First-principles data

Compound	Case	Theory	Remark	Result
SiClI2* dissociation to SiI2* + Cl* over Si-terminated HfSi(210) (lattice constants b < c < a)	-	harmonic transition-state theory on RPBE//rev-vdW-DF2	only an estimate, as no saddle converged	log10 of the forward rate constant in s⁻¹ (200 °C) 10.5; log10 of the forward rate constant in s⁻¹ (300 °C) 10.9; log10 of the forward rate constant in s⁻¹ (400 °C) 11.1; log10 of the backward rate constant in s⁻¹ (300 °C, per site at unit coverages) 6.3
a-In-Ga-O (cation ratio In:Ga = 3:1)	H atom (neighbours In at 1.81 Å (which has 5 O), In at 1.92 Å (5 O); nearest O at 2.60 and 2.61 Å; H at 2.06 Å) at an O vacancy holding two H (charge 0; as two H on metals; the missing O was bonded to 4 In; nearest metals In at 2.2 Å, In at 2.2 Å, In at 2.2 Å, In at 2.4 Å and In at 3.7 Å)	r2SCAN	such values missed their lab check, which had only other elements; a learned potential made the glass	quadrupole coupling C_Q of ²H 0.055 MHz; field-gradient asymmetry η 0.51
vapor-phase conversion of HfI4 and In(CH3)3 into Hf(CH3)I3 and In(CH3)2I by exchange of ligands	-	ωB97X-D3(BJ)	-	reaction entropy at 298 K and 1 bar 14.7 J/(mol K); zero-point contribution to the reaction enthalpy -0.3 kJ/mol
hexagonal gallium nitride	substitutional manganese impurity at the gallium site complexed with hydrogen at an interstitial site, lowest-energy structure taken separately for each charge	HSE06	the pair may not be bound; not checked against measurements	transition level above the valence band top at a hydrostatic volume change of -1.5% (+2/+1) 0.270 eV; transition level above the valence band top at a hydrostatic volume change of +1.5% (+2/+1) 0.272 eV; transition level above the valence band top at -2% biaxial strain in the (001) plane (+2/+1) 0.273 eV; transition level above the valence band top at +2% biaxial strain in the (001) plane (+2/+1) 0.136 eV; transition level above the valence band top at -1% strain under uniaxial stress along [100] in the most favourable orientation (+2/+1) 0.204 eV; transition level above the valence band top at +1% strain under uniaxial stress along [100] in the most favourable orientation (+2/+1) 0.188 eV
amorphous phase of In-Ga-Zn-O with 3:2:1 cation stoichiometry	O atom (bonded to 1 In, 2 Ga and 1 Zn; 3.32 Å from the defect) at an O vacancy (charge +2; the missing O was bonded to 2 In, 1 Ga and 1 Zn; nearest metals In at 2.5 Å, Zn at 2.5 Å, In at 2.6 Å, Ga at 3.1 Å and Ga at 3.1 Å)	HSE06 on r²SCAN geometries	such values missed their lab check; a learned potential made the glass; the sign means little, as η is near 1	quadrupole coupling C_Q of ¹⁷O -2.67 MHz
Ga2O3 in the amorphous phase	Ga atom (neighbours O at 1.87, 1.88, 2.00 and 2.08 Å; H at 1.77 Å; nearest metal Ga at 2.87 Å; 1.77 Å from the defect) at an O vacancy holding two H (charge +2; as one H on metal and a hydroxyl; the missing O was bonded to 3 Ga; nearest metals Ga at 1.8 Å, Ga at 1.8 Å, Ga at 2.3 Å, Ga at 2.9 Å and Ga at 3.3 Å)	r2SCAN	such values missed their lab check; a learned potential made the glass	quadrupole coupling C_Q of ⁷¹Ga -14.8 MHz; field-gradient asymmetry η 0.74
InGaZnO4 (R3m) with Ce on 11.1% of the Zn sites (1.4×10²¹ cm⁻³)	crystal with Ga and Zn in separate layers, periodic array of neutral dopants, at the undoped r2SCAN lattice, no spin-orbit coupling	LAK on r²SCAN geometries	the same calculation in HSE06 missed its lab check	rise of the absorption edge (undoped host with as many electrons in rigid bands) 1.323 eV; optical effective mass (undoped host with as many electrons in rigid bands) 0.466 m_e; unscreened plasma energy (undoped host with as many electrons in rigid bands) 2.01 eV
clean Ge(100)-p(2×2) with buckled dimers	reaction SiH3(NiPr2) → SiH3* + NiPr2* (dissociative adsorption), in-plane supercell area 1.28 nm²	HSE06-D3(BJ)//r²SCAN+rVV10	r2SCAN+rVV10 missed its lab check on barriers	activation barrier (from the adsorbed state) 0.72 eV; transition-state energy (relative to the separated reactants) -0.40 eV; reverse barrier 0.82 eV; overall barrier (largest rise from any state to a later one) 0.72 eV